HSE06 on r2SCAN geometries run on non-crystalline Ga-Zn oxide of metal composition Ga:Zn = 1:1, O atom (bonded to 2 Ga and 1 Zn; 3.59 Å from the defect) at interstitial H (charge +1; as a hydroxyl; nearest metals Ga at 2.4 Å, Ga at 2.5 Å, Ga at 2.6 Å, Zn at 2.9 Å and Zn at 3.1 Å) (remark: such values missed their lab check; a learned potential made the glass; includes a lasting rearrangement of the glass) finished: C_Q(¹⁷O) = 5.27 MHz
RPBE at r2SCAN's lattice run on cubic CaF2, F interstitial adjacent to a vacancy on the Ca sublattice, charge state -1, C_3v symmetry (remark: the structure may be metastable in r2SCAN) finished: fluorine–fluorine bond distance in the defect centre = 1.440 angstrom
PBEsol on r2SCAN geometries run on Nb on Zr's site in amorphous Zr41Si11N48, mean over sites (remark: not checked against measurements; a learned potential made the glass; the electronic state varies in some hops; sites were chosen for an easy hop of the host's atom) finished: vacancy-mechanism activation energy referenced to Zr self-diffusion, ΔE_m − E_b with E_b positive for attraction = 0.07 eV
GGA-PBEsol run on α-cristobalite SiO2(101) surface with 4.9 single silanol groups per nm², band of the O-H stretch of weakly hydrogen-bonded OH bonded to Si (the higher in wavenumber of 2 such; 3 modes per cell) at the reacting site before the step O-H* + MoCl5 → O-MoCl4* + HCl, 1.6 nm² surface cell finished: mean bond distance of the stretching bonds = 0.979 angstrom
RPBE on r2SCAN geometries run on fluorinated monoclinic HfO2(-111), with 18.3 F per nm², then modified (O replaced by 2 F: 2.3 per nm²), recoil ejection of HfF2 from the surface, kick along the outward normal to the group HfF2 as a whole, which has 5 Hf-F bonds to the surface and whose Hf lies 1.52 Å below the highest atom, 1.31 nm² cell at 0 K (remark: not checked against measurements) finished: single-point removal energy of neutral HfF2 with no geometry optimization = 13.35 eV
LDA on r2SCAN+rVV10 geometries run on 6-cation-layer rutile (P42/mnm) GeO2(100) slab in vacuum, 3 adsorbed H2O per face in a 2×2 cell (51 Å²) (remark: not checked against measurements) finished: formation energy from bulk rutile (P42/mnm) and free H2O molecules at 0 K = -48.2 meV per cation
r2SCAN+rVV10 run on a single W adatom on Cu(100) with Ni in a quarter of its top layer (remark: functionals disagree on its spin; the added element's arrangement is assumed) finished: adatom–Ni bond length (shortest) at the most stable site = 2.25 angstrom, perpendicular height over the clean surface's highest atom, in the most favorable site = 1.53 angstrom, Bader charge at the lowest-energy site = 0.35 e, Hirshfeld spin moment (absolute value) of the adsorbed atom at its global-minimum adsorption site = 2.29 μ_B
HSE run on 4H-SiC (space group P63mc, no. 186), substitutional vanadium impurity at the Si site adjacent to a substitutional Cl impurity at the C site, 4H structure, defect charge +1, electron spin 3/2, C and Si lattice sites both quasicubic, nearly Cs-symmetric finished: net unpaired spin on all carbon atoms combined = 0.30 electrons, net unpaired spin on all chlorine atoms combined = 0.06 electrons, net unpaired spin on all silicon atoms combined = 0.82 electrons, net unpaired spin on all vanadium atoms combined = 1.82 electrons
LAK on r2SCAN geometries run on non-crystalline InGaZnO4, O atom (bonded to 1 In and 2 Zn; 2.97 Å from the defect) at an O vacancy with one H 2.2 Å away (charge -1; as H on metal; the missing O was bonded to 1 In, 1 Ga and 1 Zn; the metals nearest to the vacant site are In at 1.6 Å, Ga at 1.7 Å, Zn at 2.5 Å, Zn at 2.7 Å and Ga at 3.7 Å) (remark: such values missed their lab check; a learned potential made the glass; metals trap two of the electrons, and in HSE06 such forms are almost never as stable as charge +1; the sign means little, as η is near 1) finished: C_Q(¹⁷O) = 4.47 MHz
r2SCAN+rVV10 run on Ru(0001)-(2×2) with 0.25 ML of O in hcp sites, C atom (bonded to O and 3 C; one of 4 alike) of intact adsorbed Hf(OtBu)4, coverage = 0.57/nm2 (remark: a bond of the surface opens) finished: d_C-O = 1.42 angstrom, carbon–carbon bond length = 1.53 angstrom, vertical distance above the highest heavy atom of the adsorbate-free surface = 3.1 angstrom
HSE run on wurtzite BeO (space group P63mc), B on Be's site next to interstitial H, in its lowest form at each charge (remark: not checked against measurements) finished: relaxation volume in charge state 0 = 4.2 Å³, slope of the defect formation energy versus biaxial strain in the (001) plane (tensile positive) for charge state 0 = -108 meV/%, dE_f/dε for uniaxial stress ∥ [100] (ε > 0 in tension, q = 0, min. over orientations) = -64 meV/%, maximum ∂E_form/∂ε over orientations, uniaxial tension along [100] with lateral relaxation, charge state 0 = 6 meV/%
RPBE//rev-vdW-DF2 run on *CH3C(CH2)NH2 → *CH2C(CH2)NH2 + *H on NiAl(100) (Al-terminated) (remark: not checked against measurements) finished: energy of reaction with all species adsorbed separately = 0.11 eV
r2SCAN+rVV10 run on polar orthorhombic (Pca2_1) HfO2, Mg on 3.12% of cation sites, compensating O vacancies on 1.56% of O sites, uncompensated O vacancies on 1.56% of O sites, zero stress, one Hf31MgO62 SQS supercell, coherent switching path through the t-phase finished: volume per cation at the transition state = 33.08 Å³, computed band gap (at the transition state) = 2.09 eV
HSE06 (relaxed in HSE06) run on an O vacancy holding one H in amorphous SnO2 (remark: a learned potential made the glass; not checked against measurements) finished: standard deviation over sites of the reaction energy per H for filling the vacancy from H2 gas, charge state 0 empty and +1 filled, Fermi level at the CBM = 0.87 eV, standard deviation over sites of the reaction energy per H for filling the vacancy from H2 gas, charge state +2 empty and +1 filled, Fermi level at the CBM = 0.57 eV
r2SCAN+rVV10 run on amorphous SiO2 with one OH group to six Si (modelled as Si36O75H6), reaction Si-O + CH3OH → Si-OCH3 + H-O of one molecule with one Si-O bond, at one 1.61 Å bond picked as typical, with the attacked Si bonded to 4 O, and the leaving O to 2 Si at an angle of 156° to the bond, in the product (remark: the glass is a bond-switching model) finished: net Bader charge of the silicon atom under attack = 3.26 e, net Bader charge on the departing O = -1.48 e, QTAIM charge of the molecule's O atom = -1.41 e, atoms-in-molecules (AIM) net charge of the transferred hydrogen = 0.67 e
r2SCAN+rVV10 run on iridium (100) surface, bare before adsorption, with 13.6 × 10¹⁴ S atoms/cm² adsorbed, removal of one surface atom as Ir(g), 1.18 nm² supercell (remark: not checked against measurements; a rebuilt layer, which a real surface needn't reach; an upper bound) finished: E_rem, lowest value among the sites found, any ligands sourced from the surface = 7.76 eV
r2SCAN+rVV10 on rev-vdW-DF2 geometries run on pristine (111) facet of Pt, ordered monolayer of the phosphonic acid C4H11O3P (R-PO(OH)2 → RPO3H* + ½ H2, R = butyl), surface density 5 molecules per nm², 1 in each cell (remark: this kind of calculation missed its lab check; such changes were mostly too negative; includes a rearrangement of the surface) finished: WF shift vs. uncoated substrate = -2.29 eV
r2SCAN + transition-state theory with r2SCAN vibrations run on the Pt vacancy on Si-terminated I4/mmm Pt2Si(110), ideal cut, lowest-energy termination (remark: this method missed its lab check on pure metals' adatoms; may not be converged with the cell's size) finished: log10[D_d (cm²/s)] across [-110] at T = 300 °C = -12.6, log₁₀ δD (surface mass transport, cm³/s, 100 °C, across [-110], stoichiometric) = -32.5, log₁₀ δD (surface mass transport, cm³/s, 300 °C, across [-110], stoichiometric) = -24.7, log₁₀ δD (surface mass transport, cm³/s, 400 °C, across [-110], stoichiometric) = -22.5
r2SCAN on r2SCAN+rVV10 geometries run on free-standing (-111) slab of monoclinic (P21/c) Hf0.5Zr0.5O2 with 6 cation layers, Hf and Zr in alternate planes, with 2 H2O taken up on each face, doped with 1 Si for Hf per 44 Å² cell, dopants in the second cation layer at the face with the higher vacuum level before doping (remark: the same calculation in r2SCAN+rVV10 missed its lab check) finished: dopant segregation energy referenced to the film's central layers (negative when segregation is favoured) = -0.363 eV per Si
HSE06 on r2SCAN geometries run on non-crystalline In-Ga oxide of metal composition In:Ga = 2:1, O atom (of a hydroxyl; neighbours Ga at 1.93 Å (which has 6 O), In at 2.08 Å (5 O); H at 1.011 Å; 1.01 Å from the defect) at an O vacancy holding two H (charge +2; as one H on metal and a hydroxyl; the missing O was bonded to 2 In and 2 Ga; nearest metals Ga at 1.8 Å, Ga at 1.9 Å, In at 2.7 Å, In at 3.2 Å and Ga at 3.5 Å) (remark: such values missed their lab check; a learned potential made the glass; includes a lasting rearrangement of the glass) finished: C_Q(¹⁷O) = 6.09 MHz, electric-field-gradient (EFG) asymmetry η = 0.27
GGA-PBEsol run on individual Fe atom on the (111) surface of Pd (remark: the same calculation in r2SCAN+rVV10 missed its lab check on barriers) finished: lowest hopping diffusion barrier = 0.165 eV
BEEF-vdW on rescaled rev-vdW-DF2 geometries run on subsurface interstitial N under the stepped Rh(211) surface, the most weakly bound atom of an adsorbed layer of 5.6 N atoms/nm² (4 per cell), with the others left on the surface, most stable site 2.15 to 4.3 Å deep (remark: the same calculation in rev-vdW-DF2 missed its lab check on pure metals; reference state: metastable, as a structure with two adatoms bonded lies lower) finished: relative energy (on-surface nitrogen taken as zero) = 1.51 eV
HSE run on ordered In0.125Al0.875N (space group Cm, no. 8), substitutional vanadium impurity at the Al site, ordered-alloy cell, site 4b, N coordination number 4, mean interatomic distance to these N atoms 1.90 Å (remark: this method missed its lab check on levels) finished: zero-phonon line for electron capture in charge state +1 = 2.37 eV, lattice reorganization energy λ (e⁻ capture, initial q = +1) = 0.83 eV, mean phonon energy of the q → q − 1 electron-capture transition with q = +1 = 93 meV, lower bound on the Huang–Rhys factor S for electron capture in charge state +1 = 8.9, classical NMP barrier (e⁻ capture, initial charge state +1) = 0.72 eV, free-to-bound emission peak (radiative electron capture, initial q = +1) = 1.54 eV
r2SCAN+rVV10 run on Mo/o-HfO2/Mo stack in short circuit ((001)-oriented Pca2_1 film, (110)-oriented metal), 8 cation planes thick, bcc Mo strained to fit the film, abrupt single-domain model, polarization counted from cubic fluorite, with 1/2 O removed for each outermost cation at its top interface, polarized away from the top interface (remark: the same calculation in HSE06 missed its lab check) finished: electron Schottky barrier height with polarization pointing away from the interface = 1.71 eV, Φ_n (P pointing toward the interface) = 2.50 eV, depth of the valence-band maximum below the electrode Fermi level (P away from the interface) = 3.29 eV, hole Schottky barrier height with polarization pointing toward the interface = 2.50 eV